With DFT (LDA), we obtain for indium gallium aluminum oxide (In₂GaAlO₆) (Cm) ([010] axis strained by +2.25%, remaining dimensions unchanged) a mean distance to the nearest neighbour of 1.915 Å, a shortest distance from O to its first shell of neighbours of 1.815 Å and a longest distance from O to its first shell of neighbours of 2.170 Å.